DFT results

Compound  Space group  Functional  Remark  Magnetic moment [μB per atom]
KMgAsO4  P63  r²SCAN  -  0.0
MgFeScO4  P4122  r2SCAN+U  -  0.0
Re8WC  P3m1, No. 156  r²SCAN  -  0.0
Aurivillius-phase SBT  Cmc2_1, No. 36  HSE06  -  0.0
ordered Ta0.2Nb0.8C  I4/m, No. 87  r²SCAN  -  0.0
Cd3Ag2SiSe6  Cc, No. 9  r2SCAN+rVV10  -  0.0
Fe6MnTa5Sb6  P-4m2, No. 115  r²SCAN  the magnetic order is undecided  0.1
WDy6O12  R-3, No. 148  r²SCAN  4f moments left out  0.0
MgPb4S5  C2/m, No. 12  r2SCAN+rVV10  -  0.0
zavaritskite (bismuth oxide fluoride)  P4/nmm, No. 129  r²SCAN  -  0.0
Os2Mo2N  P-6m2, No. 187  vdW-DF-cx  -  0.0
AlCuAs4  Pc, No. 7  HSE06  -  0.0
WV  Cmmm, No. 65  PBEsol  -  0.0
LiY2NCl2  P63/mmc  PBEsol  -  0.0
Nb5Cu2Si  I4/mcm  r²SCAN  -  0.0
AgIrS2  R-3m  HSE06  -  0.0
Co4Mn2GeSi  R-3m, No. 166  r²SCAN  -  1.2
Sb2O2BrF  P-1  r2SCAN+rVV10  -  0.0
NaZnSnSb  P61  r²SCAN  -  0.0
MoC (molybdenum monocarbide)  Pm-3m, No. 221  r²SCAN  -  0.0
SnPd3O8  P2_1/m, No. 11  r²SCAN  -  0.0
Mg2ZnF6  Pnnm  r²SCAN  -  0.0
Zr7N  R-3, No. 148  r²SCAN  -  0.0
Sn2CdI6  C2/m, No. 12  r2SCAN+rVV10  -  0.0
ScAgS2  I4_1md, No. 109  r2SCAN+rVV10  -  0.0
NiCs5O4  Pbca, No. 61  r2SCAN+U  the magnetic order is undecided  0.0
BiLi6Te2  P-3m1, No. 164  r2SCAN+D4  -  0.0
Ca3Cr2O8  C2/c  HSE06  the magnetic order is undecided  0.0
MgZr3CN3  Pm-3m  r²SCAN  -  0.0
Ni10Mg13O24  P-1, No. 2  r2SCAN+U  the magnetic order is undecided  0.2
NaAgSbAs  Pna21  HSE06  -  0.0
Sn3CsSb3  Pnma, No. 62  HSE06  -  0.0